[PBEsol] Cu2TiAl [Fm-3m]: maximum-to-minimum directional resistivity ratio = 1.00, intrinsic (phonon-limited) resistivity along the easy transport direction at 300 K = 16.47 uOhm cm, electrical resistivity of a square nanowire 8 nm wide at 300 K = 26.1 uOhm cm, Drude relaxation time at 300 K = 13.3 fs, Drude plasma frequency ωp from PBEsol = 4.73 eV, phonon contribution to the electrical resistivity at 77 K (Ziman formula) = 2.64 uOhm cm
[r2SCAN] YbThNi2Sn [Imm2]: net spin moment = 0.0 μB/atom
[r²SCAN+rVV10] WTiO2F6 [Amm2] (remark: without LO-TO splitting): highest optical phonon frequency at Γ = 1009 cm⁻¹
[r2SCAN] YAgTe2 [P3m1]: E_form = -1.1 eV atom⁻¹
[PBEsol, from the optical spectrum] BaCu2Al2 [I4/mmm], wavelength: 555, thickness: 10: Drude plasma energy ħω_p = 5.09 eV
[PET-MAD, harmonic, on a structure that the potential relaxed and DFT didn't] PbTlLi2 [Fm-3m]: MLIP-predicted lowest ω_opt(Γ) (< 0 if imaginary) = 57 cm⁻¹, MLIP highest zone-center phonon frequency without the non-analytical correction = 256 cm⁻¹, minimum phonon frequency over cell-doubling q-points with a machine-learned interatomic potential (negative values denote imaginary frequencies) = 26 cm⁻¹, largest imaginary phonon frequency from a machine-learning potential (given as negative, 0 if none) = 0 cm⁻¹, highest phonon wavenumber calculated with a machine-learning force field = 287 cm⁻¹, average phonon frequency from a machine-learning interatomic potential = 150 cm⁻¹
[r²SCAN+rVV10] BiAsO3 [Cc]: cell volume per atom = 16 Å3/atom
[r2SCAN] BaGe (barium monogermanide) [Cmcm]: crystal density = 5.27 g/cm³, energy relative to competing phases = -30 meV atom⁻¹, cohesive energy = 3.68 eV atom⁻¹, density of states at the Fermi energy = 0.23 per eV per atom
[r2SCAN] NbSe2 [Fd-3m]: net spin moment = 0.0 μB/atom
[r2SCAN] kesterite-type ZnCu2SiTe4, temperature: 600, doping: 20: two-signed thermopower at 600 K = -3 uV/K
[r2SCAN] Mo2WSe4S2 [Amm2]: E_form = -0.8 eV atom⁻¹
[HSE06 with spin-orbit coupling] PbBiO2Br (lead bismuth oxybromide) [I4mm]: HSE06 band-gap energy (SOC included) = 2.38 eV, HSE06 spin-splitting energy ΔE at the VBM = 53 meV, spin splitting at the bottom of the conduction band with the HSE06 hybrid functional = 90 meV, Rashba spin-orbit coupling parameter at the bottom of the conduction band in HSE06 = 1.08 eV Å, fraction of the CBM spin texture along a single axis (HSE06) = 50 %, HSE06 overall share of conduction-band-edge spins along a single axis = 50 %; vs lab value: PbBiO2Br (I4/mmm): band gap 2.47 eV
[r2SCAN] MgB5 [C2/m]: E_form = 0.1 eV atom⁻¹
[r2SCAN] Co2KO4H [P-3m1]: cell volume per atom = 9 Å3/atom
[GW (G₀W₀@r²SCAN)] NaOH [Cm]: computed bandgap energy = 7.2 eV
[r2SCAN] Cd3(BO3)2 (cadmium orthoborate) [C2/m]: effective hole mass mh* along the direction of largest mass = 11.69 m0, energy separation between the highest and second-highest valence bands at the VBM k-point = 0.49 eV, smallest splitting between the lowest and next conduction bands near the conduction band minimum = 3.36 eV, smallest separation ΔE_min to the next band for near-edge hole states = 0.37 eV
[r2SCAN] 2H-TaLiS2 [P63/mmc]: crystal density = 6.67 g/cm³, energy relative to competing phases = -48 meV atom⁻¹, cohesive energy = 5.31 eV atom⁻¹
[r2SCAN] Na3VO4 (trisodium orthovanadate) [R3c]: εs = 8
[r2SCAN] SeO2 (selenious anhydride) [Ama2]: net spin moment = 0.0 μB/atom
[PBEsol] ZnIn2Te4 (zinc indium telluride) [I-4]: cell volume per atom = 33 Å3/atom
[PBEsol] La2CF [P-3m1]: crystal density = 6.00 g/cm³, density of states at the Fermi energy = 0.47 per eV per atom
[LDA] InSc3O [Pm-3m]: crystal density = 5.40 g/cm³, density of states at the Fermi energy = 0.58 per eV per atom
[HSE06] LiSbO3 (lithium metaantimonate) [Pnma]: computed bandgap energy = 3.8 eV
[r2SCAN] PbTeO3 (lead(II) tellurite) [R3c]: crystal density = 7.09 g/cm³, energy relative to competing phases = 92 meV atom⁻¹, cohesive energy = 3.85 eV atom⁻¹; vs lab value: PbTeO3 (tetragonal): density 7.531 g/cm³ (calculated from X-ray cell)
[LDA] elpasolite BiNaCs2Br6: TDDFT reflectance at 58.4 nm = 3.5 %, TDDFT reflectance at 30.4 nm = 0.25 %, TDDFT absorption depth at 58.4 nm = 19.1 nm, TDDFT absorption depth at 30.4 nm = 87.4 nm, 1/e absorption depth at 30.4 nm normalised to that at 58.4 nm = 4.6
[HSE06] OsMgH8 [I-42m]: computed bandgap energy = 3.7 eV
[r2SCAN] W3VKO12 [P1]: E_form = -2.4 eV atom⁻¹
[r2SCAN] SnSr2GeO6 [I4/m]: crystal density = 6.35 g/cm³, energy relative to competing phases = 45 meV atom⁻¹, cohesive energy = 5.23 eV atom⁻¹
[r²SCAN+rVV10] CoSe2Cl2 [P2/m]: cell volume per atom = 21 Å3/atom
[r²SCAN+rVV10] CsBH4 (cesium tetrahydridoborate) [P4/nmm]: crystal density = 2.94 g/cm³, energy relative to competing phases = -133 meV atom⁻¹, cohesive energy = 3.21 eV atom⁻¹; vs lab value: CsBH4 (fcc, Fm-3m): density 2.404 g/cm³ (298 K)
[r2SCAN] Sr3Rh(CN)3 [P63/m]: crystal density = 3.97 g/cm³, cohesive energy = 5.54 eV atom⁻¹
[r²SCAN+D4] AuYCl6 [P1], spin polarization neglected: crystal density = 3.96 g/cm³